Within rev-vdW-DF2//r2SCAN+rVV10, the reaction C5H7N2* + H2 → IMe + H* at a full inhibitor layer of 1,3-dimethylimidazol-2-ylidene (bound by IMe → C5H7N2* + ½ H2; 3.4 per nm²) on bare (100) face of TiN (1.78 nm² supercell) (remark: r2SCAN+rVV10 missed its lab check on layers' densities and losses) is found to have an E(adsorbed products) − E(separated reactants) of 0.18 eV, an energy of the separated products relative to the separated reactants of 1.74 eV and an E_des of the gaseous product of 1.56 eV.
The reaction O-H* + Hf(NMe2)4 → O-Hf(NMe2)3* + HNMe2 (Hf(NMe2)4 = tetrakis(dimethylamido)hafnium) at a full inhibitor layer of HCOOH (bound by HCOOH + OH* → CHO2* + H2O; 6.7 per nm²), less one molecule per cell, on amorphous HfO2 with 6.7 OH per 100 Å² of surface (1.19 nm² supercell) was studied in optB88-vdW//r2SCAN+rVV10 (remark: not checked against measurements; one patch of a glass that a learned potential made; other bonds change too; the inhibitors move aside, over an unknown barrier), where its E(adsorbed products) − E(separated reactants) equals -1.46 eV and its energy of the separated products relative to the separated reactants equals -0.94 eV.
The reaction MoCl5 → MoCl4* + Cl* at a full inhibitor layer of trimethoxy(phenyl)silane (bound by SiPh(OMe)3 + H* → SiC8H11O2* + CH4O; 1.8 per nm²) on amorphous Al2O3 with 7.2 OH per 100 Å² of surface (1.11 nm² supercell) was studied in r2SCAN+rVV10 (remark: not checked against measurements; in the adsorbed product the ligand only bridges to the surface; one patch of a glass that a learned potential made; the slab has a lower form), where its E(adsorbed products) − E(separated reactants) equals -1.14 eV.
Within rev-vdW-DF2//r2SCAN+rVV10, the reaction O-H* + Hf(NMe2)4 → O-Hf(NMe2)3* + HNMe2 (Hf(NMe2)4 = tetrakis(dimethylamido)hafnium) at a full inhibitor layer of butylphosphonic acid (bound by BuPO3H2 + OH* → PC4H10O3* + H2O; 3.4 per nm²), less one molecule per cell, on Mo native oxide, modeled as a-MoO3 with 4.1 OH/nm² (1.46 nm² supercell) (remark: not checked against measurements; a structure isn't fully relaxed; one patch of a glass that a learned potential made; the reference layer relaxed to a lower form) is found to have an energy of the separated products relative to the separated reactants of -1.56 eV.